DFT results

Within r²SCAN+D3(BJ), PdO2F2 in P-1 (at 1 GPa) is found to have a V/N of 12.0 Å3/atom.
SnAg<sub>2</sub>S<sub>2</sub>Te in Imm2 was studied in PBEsol0, where its calculated minimum direct energy gap equals 1.548 eV.
In<sub>7</sub>Te (indium telluride) in Fm-3m (+0.8% [111] uniaxial strain) was studied in r²SCAN (remark: doubtful: the k-mesh, or the interpolation on it, may be too coarse), where its a-axis lattice constant equals 9.630 Å, its ρ equals 6.926 g/cm^3, its avg. NN distance r<sub>NN</sub> equals 3.394 Å, its shortest center-to-vertex distance in the Te coordination polyhedron equals 3.394 Å, its maximum distance from Te to its first-shell neighbors equals 3.416 Å and its average transverse strain equals -0.195 %.
Ta3NbO10 in Cm (-0.8% biaxial strain in the (001) plane) was studied in PBEsol, where its elastic strain energy equals 2.857 meV atom⁻¹ and its avg. in-plane stress (+ = tension) equals -3.648 GPa.
Within r²SCAN+rVV10, CdAl2SnO6 in P-3m1 (-2% biaxial strain in the (0001) plane) is found to have a calculated E<sub>g</sub> of 0.00 eV.
the Ru-Co-Cu-Al compound RuCoCuAl in P4mm was studied in rMS-RPBEl, where its total magnetic moment per atom equals 0.47 Bohr magnetons per atom.
MoSe2 in C2/m (+0.75% biaxial strain in the (100) plane) was studied in LDA, where its V/N equals 19.8 Å3/atom.
Sc5RhCu4 in P4/mmm was studied in r²SCAN, where its V/N equals 16.9 Å3/atom.
Within r²SCAN, Pb3HgSe4 in P1 is found to have a CBM effective mass of 0.28 m_0.
Within PET-OMAD-S (machine-learned potential), the Zr-Cu compound Zr<sub>4</sub>Cu<sub>3</sub> in I4/mmm is found to have an elastic tensor component C<sub>44</sub> of 62.18 GPa, a Hill-averaged Poisson ratio of 0.336, a longitudinal sound speed in the polycrystalline material of 4.701 km/s, a S-wave velocity of the polycrystalline material of 2.337 km/s and a θ<sub>D</sub> from elastic constants of 299.8 K.
Within HSE06, low-temperature monoclinic BiBaO<sub>3</sub> in P2<sub>1</sub>/c (sheared by +3.6% between the [010] and [100] axes) is found to have a calculated minimum direct energy gap of 1.564 eV.
Within MACE-MPA-0 (machine-learned potential), BaYCuS<sub>3</sub> (barium yttrium copper sulfide) in Cmcm is found to have an E<sub>f</sub> of -1.71 eV/atom.
In3Al4As6Sb in Imm2 was studied in HSE06, where its ρ equals 4.680 g/cm^3, its avg. NN distance r<sub>NN</sub> equals 2.535 Å, its a-axis lattice constant equals 4.180 Å, its unit cell dimension b equals 4.191 Å, its length of lattice vector c equals 41.47 Å and its mean bond length between the In site and its 4 nearest neighbours equals 2.644 Å.
Within PBEsol, CrCo<sub>2</sub>PdN (chromium cobalt palladium nitride) in P4/mmm (uniaxial ε_[001] = +2.4%, ε<sub>⊥</sub> = 0) (remark: doubtful: two programs disagree under PBEsol) is found to have a total magnetic moment per atom of 0.89 Bohr magnetons per atom.
Within SCAN+rVV10, Rb<sub>2</sub>AgYF<sub>6</sub> (rubidium silver yttrium fluoride) in Fm-3m is found to have an E<sub>f</sub> of -3.21 eV/atom.
Within PBEsol+D3(BJ), Au7Ag2 in P-31m (remark: doubtful: it includes the strain energy of another functional's geometry) is found to have an E<sub>f</sub> of -0.01 eV/atom.
Within BEEF-vdW, ZnAs<sub>2</sub>Te in R3m (remark: doubtful: the gap is so narrow that the bands may be inverted) is found to have a direction-averaged hole mass m<sub>h</sub> (harmonic mean) of 0.252 m_0.
BePbN<sub>2</sub> (beryllium lead nitride) in I-42d was studied in PBEsol (remark: without LO-TO splitting), where its highest-frequency Γ mode without LO–TO splitting equals 636 cm⁻¹.
Within PBEsol, the Ca-Pd-Ni compound CaPdNi in Imma is found to have a bulk modulus B<sub>0</sub> of 107 GPa.
Ag2Cu5 in I4/mmm (started as Immm) was studied in r²SCAN, where its E<sub>f</sub> equals 0.06 eV/atom.
RbAgRuCl6 in P312 was studied in HSE06, where its total magnetic moment per atom equals 0.22 Bohr magnetons per atom.
MgCdZn<sub>2</sub>Se<sub>4</sub> (magnesium cadmium zinc selenide) in I-42m was studied in PBEsol, where its V/N equals 24.7 Å3/atom.
Within MGGAC, CO<sub>2</sub> in P4<sub>2</sub>/mnm (external pressure of 0.5 GPa) is found to have a calculated minimum direct energy gap of 8.292 eV.
Rh<sub>2</sub>AgGe (rhodium silver germanide) in Fm-3m was studied in r²SCAN, where its bulk modulus B<sub>0</sub> equals 199 GPa.
the Ta-Fe-Ni compound TaFeNi<sub>2</sub> in P4/mmm was studied in r²SCAN, where its calculated E<sub>g</sub> equals 0.00 eV.
CsReCl<sub>6</sub> (cesium rhenium chloride) in R-3m (external pressure of 1 GPa) was studied in r²SCAN, where its a-axis lattice constant equals 6.674 Å, its length of lattice vector c equals 18.05 Å, its ρ equals 3.805 g/cm^3, its avg. NN distance r<sub>NN</sub> equals 2.491 Å, its shortest center-to-vertex distance in the Cl coordination polyhedron equals 2.314 Å and its maximum distance from Cl to its first-shell neighbors equals 2.314 Å.
Within optB86b-vdW, Ni3Al in I4/mmm is found to have a V/N of 11.2 Å3/atom.
Pd<sub>6</sub>SbTe<sub>2</sub> in I4mm (external pressure of 7.5 GPa) was studied in PBEsol, where its D(E) averaged from about 0.2 eV below to about 0.2 eV above E<sub>F</sub> equals 0.598 states/eV per atom.
Within LDA, the Y-Ir-Pd compound Y<sub>2</sub>IrPd<sub>3</sub> in R-3m (external pressure of 8 GPa) is found to have a D(E) averaged from about 0.2 eV below to about 0.2 eV above E<sub>F</sub> of 0.749 states/eV per atom.
the Sc-Ru-Ni-Ga compound Sc<sub>4</sub>Ru<sub>2</sub>NiGa in R-3m was studied in PBEsol, where its V/N equals 16.3 Å3/atom.
Sc<sub>3</sub>In<sub>3</sub>HfSe<sub>8</sub> (scandium indium hafnium selenide) in R-3m was studied in BEEF-vdW, where its V/N equals 27.9 Å3/atom.
C6H2Br2N2O in P212121 (at 2 GPa) was studied in HSE12s, where its calculated E<sub>g</sub> equals 2.51 eV.